SrAl2Si2O8 (P-3, #147) (in the BaAl2Si2O8 lattice) was studied in HSE06 hybrid DFT, where its mean distance to the nearest neighbour equals 1.725 Å and its mean distance from the Sr site to its 6 nearest neighbours equals 2.741 Å.
Within r2SCAN meta-GGA, fluorite-type PtSn2 (Fm-3m, #225) (biaxially strained by +2% in the (111) plane, cell otherwise fixed) is found to have a mean distance to the nearest neighbour of 2.819 Å, a shortest distance from Pt to its first shell of neighbours of 2.819 Å and a longest distance from Pt to its first shell of neighbours of 2.854 Å.
TlSe-type In0.5Ga0.5Te (biaxially strained by +2% in the (110) plane, cell otherwise fixed) was studied in r2SCAN meta-GGA, where its mean distance to the nearest neighbour equals 2.862 Å, its shortest distance from In to its first shell of neighbours equals 3.460 Å and its longest distance from In to its first shell of neighbours equals 3.670 Å.
Within r2SCAN meta-GGA, NaIn2GaBr4 (P2/m) (on the lattice of NaIn2GaI4) is found to have a mean distance to the nearest neighbour of 3.319 Å and a mean distance from the Br site to its 6 nearest neighbours of 3.384 Å.
Within r2SCAN meta-GGA, RbClF (I4/mmm, #139) (in the CsClF lattice) is found to have a mean distance to the nearest neighbour of 2.442 Å and a mean distance from the Rb site to its 5 nearest neighbours of 2.971 Å.
Within r2SCAN meta-GGA, Pd4PtAg4 (I4/mmm) (+2% uniaxial strain along [001], other dimensions held) is found to have a mean distance to the nearest neighbour of 2.819 Å, a shortest distance from Ag to its first shell of neighbours of 2.821 Å and a longest distance from Ag to its first shell of neighbours of 2.902 Å.
4H-ZnS (P63mc, #186) (+6.75% shear deformation between [1-100] and [11-20]) was studied in r2SCAN meta-GGA, where its mean distance to the nearest neighbour equals 2.323 Å, its shortest distance from Zn to its first shell of neighbours equals 2.323 Å and its longest distance from Zn to its first shell of neighbours equals 2.349 Å.
Within r2SCAN meta-GGA, Ba2TiSnO6 (C2/m, #12) (in the Ba2PbSnO6 lattice) is found to have a mean distance to the nearest neighbour of 2.247 Å and a mean distance from the Ti site to its 6 nearest neighbours of 2.054 Å.
Within r2SCAN meta-GGA, Y4LaAl5 (P4/mmm) (on the lattice of Y4ScAl5) is found to have a mean distance to the nearest neighbour of 3.062 Å and a mean distance from the La site to its 8 nearest neighbours of 3.215 Å.
B2NP (P-4m2, #115) (biaxially strained by +3% in the (110) plane, cell otherwise fixed) was studied in r2SCAN meta-GGA, where its mean distance to the nearest neighbour equals 1.787 Å, its shortest distance from B to its first shell of neighbours equals 1.710 Å and its longest distance from B to its first shell of neighbours equals 1.921 Å.
SrMgS2O8 (R-3) (+3% biaxial strain in the (0001) plane, other dimensions held) was studied in HSE06 hybrid DFT, where its mean distance to the nearest neighbour equals 1.646 Å, its shortest distance from O to its first shell of neighbours equals 1.474 Å and its longest distance from O to its first shell of neighbours equals 1.481 Å.
Zr6CN5 (R32, #155) (in the Nb6CN5 lattice) was studied in r2SCAN meta-GGA, where its mean distance to the nearest neighbour equals 2.232 Å and its mean distance from the Zr site to its 6 nearest neighbours equals 2.235 Å.
AgIn2Ga (Cm, #8) (in the AgIn2Sn lattice) was studied in DFT (PBEsol), where its mean distance to the nearest neighbour equals 2.937 Å and its mean distance from the Ga site to its 12 nearest neighbours equals 3.130 Å.
2H-YCuO2 (P63/mmc, #194) (+2.4% shear deformation between [11-20] and [1-100]) was studied in r2SCAN meta-GGA, where its mean distance to the nearest neighbour equals 1.924 Å, its shortest distance from Y to its first shell of neighbours equals 2.272 Å and its longest distance from Y to its first shell of neighbours equals 2.293 Å.
Within r2SCAN meta-GGA, zinc-blende BeS (F-43m, #216) (biaxially strained by +2% in the (110) plane, cell otherwise fixed) is found to have a mean distance to the nearest neighbour of 2.129 Å, a shortest distance from S to its first shell of neighbours of 2.129 Å and a longest distance from S to its first shell of neighbours of 2.148 Å.
Within r2SCAN meta-GGA, vacancy-ordered double perovskite Rb2SnCl6 (Fm-3m, #225) (+2% [001] uniaxial strain, lateral dimensions fixed) is found to have a mean distance to the nearest neighbour of 2.706 Å, a shortest distance from Sn to its first shell of neighbours of 2.447 Å and a longest distance from Sn to its first shell of neighbours of 2.456 Å.
Within r2SCAN meta-GGA, NbCu2 (P6/mmm, #191) (in the NbAu2 lattice) is found to have a mean distance to the nearest neighbour of 2.709 Å and a mean distance from the Cu site to its 11 nearest neighbours of 2.881 Å.
AlPdAu6 (I4/mmm) (on the lattice of MgPdAu6) was studied in r2SCAN meta-GGA, where its mean distance to the nearest neighbour equals 2.827 Å and its mean distance from the Al site to its 12 nearest neighbours equals 2.827 Å.
Ga2Te3 (R-3m) (on the lattice of In2Te3) was studied in r2SCAN+rVV10, where its mean distance to the nearest neighbour equals 2.855 Å and its mean distance from the Ga site to its 6 nearest neighbours equals 2.946 Å.
Within r2SCAN meta-GGA, InAl3P3As (P3m1, #156) (in the InAl3P3Sb lattice) is found to have a mean distance to the nearest neighbour of 2.460 Å and a mean distance from the As site to its 4 nearest neighbours of 2.503 Å.
Within r2SCAN meta-GGA, RbHS (P21/m, #11) (in the CsHS lattice) is found to have a mean distance to the nearest neighbour of 1.975 Å and a mean distance from the Rb site to its 10 nearest neighbours of 3.566 Å.
rock-salt GaTe (+4.5% shear deformation between [001] and [110]) was studied in r2SCAN meta-GGA, where its mean distance to the nearest neighbour equals 2.931 Å, its shortest distance from Ga to its first shell of neighbours equals 2.931 Å and its longest distance from Ga to its first shell of neighbours equals 2.931 Å.
Within r2SCAN meta-GGA, Hf2TiCN2 (I4/mmm, #139) (in the Hf2ZrCN2 lattice) is found to have a mean distance to the nearest neighbour of 2.248 Å and a mean distance from the Ti site to its 6 nearest neighbours of 2.296 Å.
Within r2SCAN meta-GGA, BaPt2Li4 (I4/mmm, #139) (in the BaPt2Au4 lattice) is found to have a mean distance to the nearest neighbour of 2.832 Å and a mean distance from the Li site to its 11 nearest neighbours of 3.000 Å.
CdZn2S2Te (Imm2) (on the lattice of MgZn2S2Te) was studied in r2SCAN meta-GGA, where its mean distance to the nearest neighbour equals 2.423 Å and its mean distance from the Cd site to its 4 nearest neighbours equals 2.639 Å.
CaLuZn (I4mm) (on the lattice of CaLaZn) was studied in r2SCAN meta-GGA, where its mean distance to the nearest neighbour equals 3.130 Å and its mean distance from the Lu site to its 4 nearest neighbours equals 3.015 Å.
YTi3 (Cmcm) (on the lattice of ScTi3) was studied in r2SCAN meta-GGA, where its mean distance to the nearest neighbour equals 2.883 Å and its mean distance from the Y site to its 12 nearest neighbours equals 3.011 Å.
Na2HgSiS3Te (Cm, #8) (in the Ag2HgSiS3Te lattice) was studied in HSE06 hybrid DFT, where its mean distance to the nearest neighbour equals 2.330 Å and its mean distance from the Na site to its 4 nearest neighbours equals 2.682 Å.
Within DFT (PBEsol), CuMnAs (P4/nmm, #129) (biaxially strained by -3% in the (001) plane, cell otherwise fixed) (remark: not the ground state) is found to have a mean distance to the nearest neighbour of 2.351 Å, a shortest distance from Cu to its first shell of neighbours of 2.428 Å and a longest distance from Cu to its first shell of neighbours of 2.476 Å.
InSnS3 (P-31m, #162) (in the InGeS3 lattice) was studied in r2SCAN+D3(BJ), where its mean distance to the nearest neighbour equals 2.438 Å and its mean distance from the Sn site to its 4 nearest neighbours equals 2.455 Å.
Within r2SCAN meta-GGA, InGa2B2Bi5 (R3m, #160) (in the InGa2B2Sb5 lattice) is found to have a mean distance to the nearest neighbour of 2.470 Å and a mean distance from the Bi site to its first shell of neighbours of 2.497 Å.
Within r2SCAN meta-GGA, AgCu3Ga2 (P3m1) (on the lattice of AgCu3Al2) is found to have a mean distance to the nearest neighbour of 2.577 Å and a mean distance from the Ga site to its 12 nearest neighbours of 2.696 Å.